Within r²SCAN with HSE06 band edges, the Ca vacancy (V_Ca) in monoclinic Ca4SiN4 (P21/c, No. 14) (site 4e at 0.35 0.65 0.23) is found to have an emission linewidth at 300 K for electron capture by the -1 charge state of 0.54 eV. Within PBE0, the complex formed by Ca substituting for Zr and Si substituting for Zr (Ca_Zr–Si_Zr) in monoclinic ZrO2 (P21/c, No. 14) (remark: some electrons of Ca_Zr–Si_Zr(-3) may be the host's own) is found to have an E_b for Ca_Zr^2- + Si_Zr^- → (Ca_Zr–Si_Zr)^3- (isolated defects minus complex) of 0.19 eV. Within r²SCAN with HSE06 band edges, an interstitial H atom (H_i) in tilasite (CaMg(AsO4)F) (in the growth that favours it most) is found to have a defect formation energy of the +1 charge state for E_F at the valence band edge of -2.29 eV, a defect formation energy of the 0 charge state for E_F at the valence band edge of 2.49 eV and a defect formation energy of the -1 charge state for E_F at the valence band edge of 6.67 eV. Within r2SCAN meta-GGA, the (110) surface of BaAs2O6 (C2/c) (ending in O over Ba) is found to have a mean tensile surface stress (τ_11 + τ_22)/2 of 0.4 N/m. Within r²SCAN+rVV10 with HSE06 band edges, Te vacancy in MgCdTe2 (Cm) (site 2a at 0.31 0 0.44) is found to have an unpaired electron number in the q = +2 state of 0.00, an unpaired electron number in the q = 0 state of 0.00, an unpaired electron number in the q = -1 state of 1 and an unpaired electron number in the q = -2 state of 0.00. Within HSE06 hybrid DFT, the (4 0 1) monoclinic NbOI2 surface (C2, No. 5) (I-terminated, with I, NbO, I and NbO beneath, from the bulk band edges) is found to have an E_vac − E_VBM of 6.16 eV. A disordered solid solution of GdTixMn1−xO3 (x = 0.75) (Pnma, No. 62) was studied in HSE06 hybrid DFT, where its computed band gap equals 1.63 eV. the (1 0 -1) monoclinic Ca5Al2Si3O14 surface (C2/c, No. 15) (Si-terminated, with CaO beneath, from the bulk band edges) was studied in r2SCAN meta-GGA, where its EA equals 0.16 eV. the (01-12) rhombohedral CaIn2HfO6 surface (R3, No. 146) (terminated by 2 O, with CaHf beneath and, on the other side, O-terminated, with O and 2 In beneath) was studied in r2SCAN meta-GGA, where its surface energy averaged over both terminations equals 1.26 J/m2, its position of filled surface states above the valence band edge equals 0.45 eV, its depth of empty surface states below the conduction band minimum equals 0.29 eV and its isotropic part of the mean tensile surface stress equals 0.5 N/m. Within HSE06 hybrid DFT, the complex formed by Ca substituting for Hf and an interstitial H atom (Ca_Hf–H_i) in m-HfO2 is found to have a metastable (0/-) CTL above the VBM of 0.67 eV, a metastable (0/-) CTL below the CBM of 5.02 eV, a metastable (2-/3-) CTL above the VBM of 3.39 eV and a metastable (2-/3-) CTL below the CBM of 2.30 eV. N on O's site in Nb2O2(SO4)3 (Pna21) (site 4a at 0.21 0.47 0.04) was studied in r²SCAN with HSE06 band edges (remark: further charges may be stable), where its (3+/2+) CTL above the VBM equals 0.25 eV, its (3+/2+) CTL below the CBM equals 4.50 eV, its (2+/0) CTL above the VBM equals 1.82 eV, its (2+/0) CTL below the CBM equals 2.93 eV, its (0/-) CTL above the VBM equals 2.33 eV and its (0/-) CTL below the CBM equals 2.42 eV. Within r2SCAN meta-GGA, the (20-1) surface of Ni3Cu (C2/m) (ending in Cu over Ni and, on the other side, ending in Ni over Ni and Ni) is found to have a surface energy averaged over both terminations of 2.23 J/m2 and an isotropic part of the mean tensile surface stress of 2.3 N/m.